First-principles data

With DFT (PBEsol), we obtain for the band of the C-O stretch of O bonded to C and Hf (mixed with the Si-O stretch of O bonded to Hf and Si; the lower in wavenumber of 2 such; one mode per cell) at the reacting site after the step O-HfCl3* + iPrOH → O-HfCl2(OiPr)* + HCl (earlier: HfCl4 binds at O-H and loses Cl as HCl) on hydroxylated (101) face of α-cristobalite SiO2 with 4.9 OH nm⁻² present as single silanols (1.6 nm² cell) (remark: another conformer than in r2SCAN+rVV10; the product may have lower forms) a mean length of the stretching bonds of 1.415 Å.